Computed values

Compound; Functional; Remark; Result
splitting of CHOH* into co-products CH* and OH* on the (10-11) face of ruthenium; optB88-vdW//rev-vdW-DF2; the same calculation in rev-vdW-DF2 missed its lab check; intrinsic activation energy of the surface step, from the adsorbed reactant 0.23 eV
elementary step AlH₂Br* + * → AlHBr* + H* on Mo(110); RPBE//rev-vdW-DF2; the top lies below the separated reactants or products; "intrinsic activation energy of the surface step, from the adsorbed reactant 0.03 eV; apparent activation energy relative to the gas-phase reactant -2.56 eV"